amorphous InGaZnO4 cooled from the melt at 270 K/ps, O atom (neighbours Ga at 1.84 Å (which has 5 O), Zn at 1.92 Å (4 O), In at 2.10 Å (5 O)), defect-free, quenched sample 3, 1 eV broadening, energy scale calibrated to ZnO's measured peak by LAK with a full core hole on r2SCAN geometries (remark: not checked against measurements; a learned potential made the glass) => absolute height of the 1st of 3 peaks in the oxygen K-edge absorption spectrum 1.13 Mb, O K-edge absorption cross section at the 2nd of 3 peaks 0.57 Mb, maximum cross-section of the 3rd of 3 peaks in the O K-edge absorption spectrum 0.44 Mb
amorphous In-Ga-Zn oxide (In:Ga:Zn = 2:1:1), O atom (neighbours Zn at 1.92 Å (which has 4 O), In at 2.12 Å (5 O), In at 2.14 Å (6 O), In at 2.56 Å (6 O)), defect-free, quenched sample 2, 1 eV broadening, energy scale calibrated to ZnO's measured peak by r2SCAN with a full core hole (remark: not checked against measurements; a learned potential made the glass) => absolute height of the 1st of 3 peaks in the oxygen K-edge absorption spectrum 0.86 Mb, O K-edge absorption cross section at the 2nd of 3 peaks 0.79 Mb, maximum cross-section of the 3rd of 3 peaks in the O K-edge absorption spectrum 0.70 Mb
amorphous indium gallium zinc oxide with an atomic ratio of In:Ga:Zn = 4:1:1, O atom (neighbours In at 2.08 Å (which has 5 O), In at 2.16 Å (6 O), In at 2.17 Å (6 O), In at 2.50 Å (6 O)), defect-free, quenched sample 2, 1 eV broadening, energy scale calibrated to ZnO's measured peak by LAK with a full core hole on r2SCAN geometries (remark: not checked against measurements; a learned potential made the glass) => absolute height of the 1st of 2 peaks in the oxygen K-edge absorption spectrum 0.94 Mb, O K-edge absorption cross section at the 2nd of 2 peaks 0.71 Mb
amorphous In-Ga-Zn oxide (In:Ga:Zn = 1:2:1), O atom (neighbours Ga at 1.89 Å (which has 4 O), Ga at 1.89 Å (4 O), Ga at 1.98 Å (5 O)), defect-free, quenched sample 3, 1 eV broadening, energy scale calibrated to ZnO's measured peak by r2SCAN with half a core hole (remark: not checked against measurements; a learned potential made the glass) => absolute height of the 1st of 3 peaks in the oxygen K-edge absorption spectrum 1.23 Mb, O K-edge absorption cross section at the 2nd of 3 peaks 1.27 Mb, maximum cross-section of the 3rd of 3 peaks in the O K-edge absorption spectrum 0.61 Mb
amorphous indium gallium zinc oxide with an atomic ratio of In:Ga:Zn = 10:1:1, O atom (neighbours In at 2.06 Å (which has 5 O), In at 2.10 Å (6 O), In at 2.11 Å (5 O)), defect-free, quenched sample 1, 1 eV broadening, energy scale calibrated to ZnO's measured peak by r2SCAN with half a core hole (remark: not checked against measurements; a learned potential made the glass) => absolute height of the 1st of 3 peaks in the oxygen K-edge absorption spectrum 0.96 Mb, O K-edge absorption cross section at the 2nd of 3 peaks 0.80 Mb, maximum cross-section of the 3rd of 3 peaks in the O K-edge absorption spectrum 0.99 Mb
amorphous indium gallium zinc oxide with an atomic ratio of In:Ga:Zn = 1:3:6, O atom (neighbours Zn at 1.95 Å (which has 4 O), Zn at 1.97 Å (4 O), In at 2.03 Å (6 O)), defect-free, quenched sample 4, 1 eV broadening, energy scale calibrated to ZnO's measured peak by LAK with a full core hole on r2SCAN geometries (remark: not checked against measurements; a learned potential made the glass) => absolute height of the 1st of 4 peaks in the oxygen K-edge absorption spectrum 0.88 Mb, O K-edge absorption cross section at the 2nd of 4 peaks 0.70 Mb, maximum cross-section of the 3rd of 4 peaks in the O K-edge absorption spectrum 0.60 Mb, maximum cross-section of the 4th of 4 peaks in the O K-edge absorption spectrum 0.45 Mb
amorphous InZnO_x (In/Zn = 1/3), O atom (neighbours Zn at 1.92 Å (which has 3 O), Zn at 2.05 Å (4 O), Zn at 2.06 Å (4 O), In at 2.18 Å (5 O); 2.78 Å from the defect) at an O vacancy (charge +2; the missing O was bonded to 4 Zn; nearest metals Zn at 2.4 Å, Zn at 2.5 Å, Zn at 2.5 Å, Zn at 2.6 Å and Zn at 2.8 Å), 1 eV broadening, energy scale calibrated to ZnO's measured peak by r2SCAN with half a core hole (remark: not checked against measurements; a learned potential made the glass) => absolute height of the 1st of 4 peaks in the oxygen K-edge absorption spectrum 1.13 Mb, O K-edge absorption cross section at the 2nd of 4 peaks 0.61 Mb, maximum cross-section of the 3rd of 4 peaks in the O K-edge absorption spectrum 0.52 Mb, maximum cross-section of the 4th of 4 peaks in the O K-edge absorption spectrum 0.56 Mb
amorphous indium gallium zinc oxide with an atomic ratio of In:Ga:Zn = 5:1:6, O atom (neighbours Ga at 1.91 Å (which has 5 O), Zn at 1.94 Å (4 O), In at 2.08 Å (5 O)), defect-free, quenched sample 2, 1 eV broadening, energy scale calibrated to ZnO's measured peak by r2SCAN with half a core hole (remark: not checked against measurements; a learned potential made the glass) => absolute height of the 1st of 3 peaks in the oxygen K-edge absorption spectrum 1.05 Mb, O K-edge absorption cross section at the 2nd of 3 peaks 1.00 Mb, maximum cross-section of the 3rd of 3 peaks in the O K-edge absorption spectrum 0.43 Mb
amorphous indium gallium zinc oxide with an atomic ratio of In:Ga:Zn = 3:1:1, O atom (neighbours Ga at 2.01 Å (which has 5 O), In at 2.20 Å (5 O), In at 2.20 Å (5 O), In at 2.27 Å (5 O)), defect-free, quenched sample 3, 1 eV broadening, energy scale calibrated to ZnO's measured peak by LAK with a full core hole on r2SCAN geometries (remark: not checked against measurements; a learned potential made the glass) => absolute height of the 1st of 3 peaks in the oxygen K-edge absorption spectrum 0.97 Mb, O K-edge absorption cross section at the 2nd of 3 peaks 0.67 Mb, maximum cross-section of the 3rd of 3 peaks in the O K-edge absorption spectrum 0.43 Mb
amorphous In-Ga-Zn oxide (In:Ga:Zn = 5:1:3), O atom (neighbours In at 2.10 Å (which has 5 O), In at 2.12 Å (6 O), Zn at 2.13 Å (5 O), In at 2.14 Å (6 O)), defect-free, quenched sample 4, 1 eV broadening, energy scale calibrated to ZnO's measured peak by LAK with a full core hole on r2SCAN geometries (remark: not checked against measurements; a learned potential made the glass) => absolute height of the 1st of 2 peaks in the oxygen K-edge absorption spectrum 1.06 Mb, O K-edge absorption cross section at the 2nd of 2 peaks 0.79 Mb
amorphous InGaO_x (In/Ga = 1/1), O atom (neighbours Ga at 1.88 Å (which has 5 O), Ga at 2.05 Å (5 O), In at 2.10 Å (5 O), In at 2.37 Å (6 O)), defect-free, quenched sample 3, 1 eV broadening, energy scale calibrated to ZnO's measured peak by r2SCAN with a full core hole (remark: not checked against measurements; a learned potential made the glass) => absolute height of the 1st of 4 peaks in the oxygen K-edge absorption spectrum 1.18 Mb, O K-edge absorption cross section at the 2nd of 4 peaks 0.73 Mb, maximum cross-section of the 3rd of 4 peaks in the O K-edge absorption spectrum 0.87 Mb, maximum cross-section of the 4th of 4 peaks in the O K-edge absorption spectrum 0.45 Mb
amorphous In-Zn oxide (In:Zn = 1:1), O atom (neighbours Zn at 1.92 Å (which has 4 O), Zn at 1.95 Å (5 O), Zn at 1.98 Å (4 O), In at 2.09 Å (5 O)), defect-free, quenched sample 3, 1 eV broadening, energy scale calibrated to ZnO's measured peak by r2SCAN with a full core hole (remark: not checked against measurements; a learned potential made the glass) => O K-edge peak absorption cross section (single peak) 1.07 Mb
amorphous InGaO_x (In/Ga = 3/1), O atom (neighbours Ga at 1.82 Å (which has 4 O), In at 2.06 Å (5 O), In at 2.22 Å (6 O)), defect-free, quenched sample 4, 1 eV broadening, energy scale calibrated to ZnO's measured peak by LAK with a full core hole on r2SCAN geometries (remark: not checked against measurements; a learned potential made the glass) => absolute height of the 1st of 4 peaks in the oxygen K-edge absorption spectrum 1.03 Mb, O K-edge absorption cross section at the 2nd of 4 peaks 0.65 Mb, maximum cross-section of the 3rd of 4 peaks in the O K-edge absorption spectrum 0.58 Mb, maximum cross-section of the 4th of 4 peaks in the O K-edge absorption spectrum 0.56 Mb
amorphous indium gallium zinc oxide with an atomic ratio of In:Ga:Zn = 3:1:2, O atom (neighbours Zn at 1.91 Å (which has 4 O), Zn at 1.96 Å (4 O), In at 2.21 Å (6 O), In at 2.37 Å (6 O)), defect-free, quenched sample 2, 1 eV broadening, energy scale calibrated to ZnO's measured peak by r2SCAN with half a core hole (remark: not checked against measurements; a learned potential made the glass) => absolute height of the 1st of 3 peaks in the oxygen K-edge absorption spectrum 1.12 Mb, O K-edge absorption cross section at the 2nd of 3 peaks 1.30 Mb, maximum cross-section of the 3rd of 3 peaks in the O K-edge absorption spectrum 0.53 Mb
amorphous indium gallium zinc oxide with an atomic ratio of In:Ga:Zn = 2:2:1, O atom (of a hydroxyl; neighbours Ga at 1.86 Å (which has 4 O), Ga at 1.92 Å (6 O); H at 0.996 Å; 1.0 Å from the defect) at interstitial H (charge +1; as a hydroxyl; nearest metals Ga at 2.3 Å, Ga at 2.4 Å, Ga at 2.6 Å, Zn at 2.7 Å and In at 2.7 Å), 1 eV broadening, energy scale calibrated to ZnO's measured peak by r2SCAN with a full core hole (remark: not checked against measurements; a learned potential made the glass) => O K-edge peak absorption cross section (single peak) 1.52 Mb
amorphous indium gallium zinc oxide with an atomic ratio of In:Ga:Zn = 4:2:3, O atom (neighbours Zn at 1.91 Å (which has 4 O), Zn at 2.04 Å (5 O), In at 2.12 Å (6 O)), defect-free, quenched sample 4, rearranged to a lower form, 1 eV broadening, energy scale calibrated to ZnO's measured peak by r2SCAN with half a core hole (remark: not checked against measurements; a learned potential made the glass) => absolute height of the 1st of 4 peaks in the oxygen K-edge absorption spectrum 0.96 Mb, O K-edge absorption cross section at the 2nd of 4 peaks 0.90 Mb, maximum cross-section of the 3rd of 4 peaks in the O K-edge absorption spectrum 0.60 Mb, maximum cross-section of the 4th of 4 peaks in the O K-edge absorption spectrum 0.50 Mb